{"compound": "Mo4Sr5Ba7N16", "space_group": "P2_1", "system": "substitutional hafnium on the molybdenum site", "method": "the study of a defect (r²SCAN, against HSE06's band edges)", "energy of formation of the defect with the Fermi energy at the gap centre, in the growth limit that favours it [eV]": 2.11}